Computed values

## amorphous GeSe2, reaction Ge-Se + NH3 → Ge-NH2 + H-Se of one molecule with one Ge-Se bond, at one 2.4 Å bond picked as typical, with the attacked Ge bonded to 4 Se, and the leaving Se to 2 Ge at an angle of 101° to the bond, with the molecule beside it, before it reacts
r2SCAN+rVV10 results
remark: a learned potential made the glass
net charge on the attacked Ge by Bader partitioning: 1.10 e
partial charge (Bader) on the leaving Se: -0.54 e
Bader effective charge of the N atom originating from the molecule: -1.21 e
partial charge (Bader) on the transferred H: 0.44 e

## GeO2 in non-crystalline form, reaction Ge-O + HCl → Ge-Cl + H-O of one molecule with one Ge-O bond, at one 1.75 Å bond picked for a low transition state, with the attacked Ge bonded to 4 O, and the leaving O to 2 Ge at an angle of 119° to the bond, in the product
r2SCAN+rVV10 results
remark: a learned potential made the glass
net charge on the attacked Ge by Bader partitioning: 2.39 e
partial charge (Bader) on the leaving O: -1.24 e
Bader effective charge of the Cl atom originating from the molecule: -0.51 e
partial charge (Bader) on the transferred H: 0.64 e

## amorphous GeSe, reaction Ge-Se + HF → Ge-F + H-Se of one molecule with one Ge-Se bond, at one 2.4 Å bond picked as typical, with the attacked Ge bonded to 2 Se and 2 Ge, and the leaving Se to 2 Ge at an angle of 96° to the bond, in the product
r2SCAN+rVV10 results
remark: a learned potential made the glass; the attacked bond doesn't fully break
net charge on the attacked Ge by Bader partitioning: 0.87 e
partial charge (Bader) on the leaving Se: -0.26 e
Bader effective charge of the F atom originating from the molecule: -0.77 e
partial charge (Bader) on the transferred H: 0.07 e